Computed values

crystal  symmetry  system  functional  remark  result
AlLa₂Y  P4mm, no. 99  -  DFT-PBEsol  -  Debye temperature from elastic wave velocities 212.8 K
magnesium metavanadate  C2/m, no. 12  (001) biaxial strain, ε = +0.8%  DFT-r2SCAN  doubtful: this method may have relaxed the cell to another structure than the given one  strain energy 0.210 meV/atom; mean in-plane stress σ∥ (positive = tensile) 0.357 GPa
Sr₂Zn₃CdO₆  C2, no. 5  -  DFT-PBEsol  doubtful  harmonic mean of the directional hole effective masses 1.064 m₀
Cu₂TiAs₂  P3̄m1, no. 164  -  r2SCAN+D3(BJ)+SOC  -  formation energy per atom -0.4 eV/atom
Pb4CGe3  P-4m2  -  DFT-r2SCAN  -  volume 28 Å^3/atom
W₃MoC₄  Amm2, no. 38  -  DFT-HSE06  -  volume 10 Å^3/atom
LaZn5P  P4/mmm  -  DFT-PBEsol  -  D(E) averaged from about 0.2 eV below to about 0.2 eV above EF 0.645 states/eV per atom; C11 78.46 GPa; C12 59.05 GPa; C13 45.36 GPa; C33 99.94 GPa; C44 -5.07 GPa
platinum digermanide  Pnnm, no. 58  -  r2SCAN+rVV10  -  D(E) averaged from about 0.2 eV below to about 0.2 eV above EF 0.345 states/eV per atom
YScSn₂  Amm2, no. 38  -  MS-B86bl  -  D(E) averaged from about 0.2 eV below to about 0.2 eV above EF 0.559 states/eV per atom; Fermi-surface average of vF 4.524 10⁵ m/s
KB3S5  P1  -  MACE-MPA-0 (machine-learned potential)  -  Hill-averaged shear modulus GH 10.55 GPa; aggregate Young's modulus Y (VRH) 27.91 GPa; Poisson's ratio (Voigt–Reuss–Hill average) 0.323; isotropic aggregate VP 4.513 km/s; transverse acoustic velocity vT in polycrystalline form 2.307 km/s; Debye temperature from elastic wave velocities 276.3 K
BaScMg₂In₂  P3̄m1, no. 164  -  r2SCAN-L  -  D(E) averaged from about 0.2 eV below to about 0.2 eV above EF 0.614 states/eV per atom
BaAuMg₂Si  I4mm, no. 107  -  DFT-PBEsol  -  formation energy per atom -0.5 eV/atom
Ta3MoSiP3  Amm2  -  DFT-PBEsol  -  room-temperature resistivity 26 μΩ-cm
NaGaGeO4  I-4  -  DFT-PBEsol  -  static εr 7
Al2GaB2P5  Cm  +4.5% uniaxial strain along [010]  DSH  -  calculated band gap Eg 1.5 eV
TlRbSe  F-43m  on the lattice of CsRbSe  DFT-HSE06  -  calculated lowest direct bandgap 2.348 eV